Compound	Space group	System	Method	Remark	Result
Ba₂CaCr₂O₆	I4/mmm, No. 139	neutral vacancy on the Cr sublattice (VCr), 44 atoms/cell	HISS	doubtful	theoretical maximum gap around the Fermi energy 1.704 eV
Cs3RhF6	R-3	neutral Rh interstitial, 30-atom cell, from the pure elements	r²SCAN	-	defect formation enthalpy ΔHf 4.5 eV
Zr₂InGa₂	P4/mbm, No. 127	neutral Zr interstitial (Zrᵢ), relative to the pure elements, supercell of 30 atoms	HSE06	doubtful: it includes the strain energy of another functional's geometry	defect formation enthalpy ΔHf 0.3 eV
Rb₂SrSnTe₄(100) slab	I4̄2m, No. 121	13.0 Å thick layer	HSE06	-	ionization potential (IP) 5.8 eV
Sn₅GeSe₆(010) slab	C2/m, No. 12	12.5 Å thick layer	HSE06	-	theoretical VBM–CBM gap 1.1 eV
PdNi4	I4/mmm	(110) surface, 9.0 Å film	r²SCAN	-	magnetic moment 0.7 μ_B/atom
RuB₂	Pmmn, No. 59	P at the B position (PB), on 1 of 16 sublattice sites	BEEF-vdW	-	electronic density of states near the Fermi level (within about 0.4 eV) 0.289 states/eV per atom
face-centered cubic Ni	-	substitutional Mg (MgNi), on 1 of 27 sublattice sites	r²SCAN	doubtful: it includes the strain energy of another functional's geometry	ΔE_sub 0.1 eV
AgInTe2	Pna21	(010) surface, 4.5 Å film	r2SCAN+D3(BJ)-ATM	-	ionization potential (IP) 5.6 eV
CoAg₂Cu	Pmm2, No. 25	-	HSE06	doubtful: the run may have ended in a false, metastable or unconverged electronic or spin state	E_f 0.2 eV per atom
Zr₂CoGe(110) slab	P2₁/m, No. 11	9.0 Å thick layer	WC	doubtful: it includes the strain energy of another functional's geometry	surface energy σ 2.3 J m-2
Bi2Te3-type In2Te3	R-3m	-	r2SCAN+D3(BJ)	-	electronic density of states near the Fermi level (within about 0.4 eV) 0.294 states/eV per atom
MnCu₂Ga	Fm3̄m, No. 225	-	HSE06	doubtful: it includes the strain energy of another functional's geometry	E_f -0.1 eV per atom
InGaAlSb₃	P2, No. 3	Tl at the In position (TlIn), on 1 of 4 sublattice sites	GGA-PBEsol	-	ΔE_sub 0.6 eV
ordered HgS₀.₅Se₀.₅	I4̄2d, No. 122	-	Stillinger-Weber (force field)	-	G_VRH 21.31 GPa; Young's modulus E in the Hill approximation 57.10 GPa; elastic constant C11 80.66 GPa; elastic constant C12 48.62 GPa; elastic constant C13 48.76 GPa; elastic constant C33 80.75 GPa
chalcopyrite ZnSiAs2	I-42d	Se substituting for Zn, 1 in 10	HSE06	-	a-axis lattice constant 5.689 Å; lattice parameter c 10.86 Å; average of the 4 shortest interatomic distances from the doping site 2.724 Å; volume change per atom 1.379 %
Fr₃TeSe	P3, No. 143	Sb at the Se position (SbSe), on 1 of 6 sublattice sites	HSE06	-	theoretical HOMO-LUMO gap 0.851 eV; net μ_spin per cell 1 μB; largest single-site spin moment (m_max) 0.435 μB
Cd₄HgZnS₆	P3m1, No. 156	neutral vacancy on the S sublattice (VS) (site 2 of 6), relative to the pure elements, supercell of 36 atoms	GGA-PBEsol	-	defect formation enthalpy ΔHf 3.1 eV
CdO	-	thin (101)-oriented layer, approx. thickness 10 Å, Hg instead of the outermost Cd	HSE06	-	theoretical VBM–CBM gap 2.2 eV
Cs₂TaBr₆(110) slab	Fm3̄m, No. 225	15.1 Å thick layer	SOGGA	-	electronic density of states near the Fermi level (within about 0.2 eV) 1.212 states/eV per atom
Hg2SeTe	R3m	neutral Se-on-Hg antisite (next to 4 Te), 32-atom cell	TM	-	theoretical HOMO-LUMO gap 0.041 eV
V5Ga3	I-4m2	-	GGA-PBEsol	-	bulk elastic modulus 173 GPa
NbPt₃	I4/mmm, No. 139	-	HSE06	-	electronic density of states near the Fermi level (within about 0.4 eV) 0.364 states/eV per atom; G_VRH 120.6 GPa; Young's modulus E in the Hill approximation 316.9 GPa; elastic constant C11 388.9 GPa; elastic constant C12 229.2 GPa; elastic constant C13 226.8 GPa
Hf₂As	P4/nmm, No. 129	-	GGA-PBEsol	doubtful	electronic density of states near the Fermi level (within about 0.4 eV) 0.534 states/eV per atom